Calculated properties

[PW6B95-D3(BJ)//ωB97X-D3(BJ)] the reactant complex of the gas-phase reaction Si(CH3)3(OCH3) + SiH3OH → Si(CH3)3(OSiH3) + CH3OH, singlet; second reactant: a molecular model of a lone silanol, in its smallest model; surface modeled: silica (remark: not checked against measurements): enthalpy at 298 K relative to the separated reactants = -28.2 kJ/mol
[r²SCAN+rVV10] AsH3 adsorbed on Si0.5Ge0.5(100)-(2×1), with one Cl on each dimer atom, coverage 0.82 per nm², intact (remark: one random arrangement of the alloy): deformation energy of the surface = 0.00 eV, deformation energy of the adsorbate = 0.00 eV, interaction energy of the deformed adsorbate and surface = -0.16 eV, nonlocal dispersion term of the adsorption energy = -0.10 eV, zero-point energy change on adsorption = 0.02 eV, highest harmonic wavenumber of the adsorbate = 2210 cm-1
[PBEsol + defect scattering theory] ruthenium metal (Ru) (No. 194), substitutional Sb impurity: residual resistivity in the dilute limit (averaged over directions) = 8.38 μΩ cm per at.%
[DFT (r2SCAN)] amorphous In-Ga-Zn oxide (In:Ga:Zn = 3:1:1), In atom (neighbours O at 2.09, 2.13, 2.17, 2.18, 2.21 and 2.55 Å; nearest metal In at 3.13 Å; 5.32 Å from the defect) at an O vacancy (charge +1; the missing O was bonded to 4 In; nearest metals In at 2.1 Å, In at 2.2 Å, In at 2.5 Å, In at 2.6 Å and In at 3.6 Å) (remark: not checked against measurements; a learned potential made the glass; the structure isn't a minimum in HSE06; this method's Ga and In couplings were 30 to 70% too small in two measured radicals; the isotropic part lacks core polarization; this form is never the stable one in HSE06): isotropic ¹¹⁵In hyperfine coupling = 56.3 MHz, principal ¹¹⁵In hyperfine value (smallest in size) = 54.8 MHz, principal ¹¹⁵In hyperfine value (middle in size) = 54.9 MHz, principal ¹¹⁵In hyperfine value (largest in size) = 59.1 MHz